Calculated properties

With r²SCAN+D3(BJ)-ATM, we obtain for C2H6N10S2 (P-1) (at 3 GPa) a computed VBM–CBM gap of 2.26 eV.

Calculations on GaB3N4 (Imm2) (at 4 GPa) with GFN1-xTB (tight binding) yield a computed VBM–CBM gap of 0.53 eV.